HSE06 on r2SCAN geometries run on amorphous InGaZnO4 of low density (5.53 g/cm³), In atom (bonded to 6 O; 3.74 Å from the defect) at an O vacancy (charge +2; the missing O was bonded to 2 In and 2 Zn; nearest metals In at 2.0 Å, Zn at 2.5 Å, In at 2.6 Å, Zn at 3.1 Å and Zn at 3.3 Å) (remark: such values missed their lab check, which had only other elements; a learned potential made the glass; includes a lasting rearrangement of the glass) finished: quadrupole coupling C_Q of ¹¹⁵In = 218 MHz